DFT results

According to r2SCAN, a Ga atom (with a share of the trapped electrons; neighbours O at 1.84, 1.90 and 1.94 Å; nearest metal Ga at 2.55 Å; 4.61 Å from the defect) at an O vacancy holding one H (charge -1; as H on metal; the missing O was bonded to 3 Ga; nearest metals Ga at 2.1 Å, Ga at 2.2 Å, Ga at 2.3 Å, Ga at 3.1 Å and Ga at 3.7 Å) in amorphous indium gallium oxide with an atomic In:Ga ratio of 1:5 (remark: a learned potential made the glass; metals trap two of the electrons, and in HSE06 such forms are almost never as stable as charge +1; includes a lasting rearrangement of the glass) has a gain ΔNs in sphere-integrated s-state occupation, referenced to the same atom in the defect-free system of 0.12.
According to rev-vdW-DF2, SiH2SiH2 adsorbed on Si-terminated NiSi2(111) has a net Bader charge of the adsorbate of 0.16 e, a ΔΦ upon adsorption (1 adsorbate per 1.15 nm²) of -0.03 eV and a largest harmonic frequency of the adsorbed species of 2122 cm⁻¹.
At the rev-vdW-DF2 level, Ru(0001) slab with adsorbed cyclo[C(C(CH3)2)CHCHC(CH2)CHCH] shows a ΔZPVE on adsorption of -0.08 eV, a net Bader charge of the adsorbate of -0.64 e, a ΔΦ upon adsorption (1 adsorbate per 1.59 nm²) of -0.91 eV and a largest harmonic frequency of the adsorbed species of 3085 cm⁻¹.
According to r2SCAN, Ge:C (Fd-3m, [C] = 3.4×10²⁰ cm⁻³, 0.781% of Ge sites) (periodic array of neutral dopants, at the undoped r2SCAN lattice, no spin-orbit coupling, conduction band edge taken at L) (remark: not checked against measurements) has a free carriers per dopant in the host bands of 0.00.